{"formula": "interstitial O near the interface of amorphous HfO2 on amorphous In2O3", "case": "1.1 Å into the amorphous In2O3 from interface 2, bonded to 2 In + 1 O at charge +2, bonded to 1 Hf + 3 In at charge -2", "xc": "TASK", "remark": "one site in one model; a metastable level in HSE06; the glass itself may hold the carrier; includes a wider rearrangement of the stack; the defect moves or rebonds away from this site; not converged with the cell's size; its depth differs with its charge; the same calculation in HSE06 missed its lab check", "ε(+2/+1) − E_VBM, a-In2O3 [eV]": 1.14, "ε(+1/0) − E_VBM, a-In2O3 [eV]": 0.77}